DFT results

MoN [P63/mmc], dilute Al solute / r²SCAN (remark: it replaces Mo) / heat of solution at saturation: 1.47 eV / change of volume: -2.8 Å³ per solute atom
C15 TiCo2 [Fd-3m], dilute Cu solute / r²SCAN (remark: it replaces Ti) / heat of solution at saturation: -0.10 eV / change of volume: -3.2 Å³ per solute atom
C14 Fe2Ti, Mn at infinite dilution / r²SCAN (remark: it replaces Ti) / heat of solution at saturation: -0.20 eV / change of volume: -0.9 Å³ per solute atom / solute moment: 3.7 μB
β-HgS [F-43m], Mn at infinite dilution / r²SCAN+rVV10 (remark: it replaces Hg) / heat of solution at saturation: 0.12 eV / change of volume: -9.2 Å³ per solute atom / solute moment: 4.2 μB
Nb4CrS8 [P6_3/mmc], Cu at infinite dilution / r²SCAN (remark: it replaces Cr) / heat of solution at saturation: 0.22 eV / change of volume: 2.6 Å³ per solute atom
Pt3Ni [P4/mmm], Pd at infinite dilution / r²SCAN (remark: it replaces Pt) / heat of solution at saturation: -0.05 eV / change of volume: -0.5 Å³ per solute atom / solute moment: 0.2 μB
B2 RhFe [Pm-3m], Pd at infinite dilution / r²SCAN (remark: it replaces Fe) / heat of solution at saturation: 0.01 eV / change of volume: 3.8 Å³ per solute atom / solute moment: 0.3 μB
rock-salt TiC, Ru at infinite dilution / r²SCAN (remark: it replaces Ti) / heat of solution at saturation: 1.45 eV / change of volume: -1.5 Å³ per solute atom